At the LDA level, polar orthorhombic (Pca21) Hf0.5Zr0.5O2 with Ce on 6.25% of the cation sites (clamped to the polar phase's (111) plane at 0% biaxial strain, in its own lowest orientation, one quasi-random Hf15Zr15Ce2O64 cell) (remark: not checked against measurements) shows a shortest axis of the pseudocubic unit cell of 5.031 Å, a middle pseudocubic lattice parameter of 5.047 Å and a max(apc, bpc, cpc) of 5.209 Å.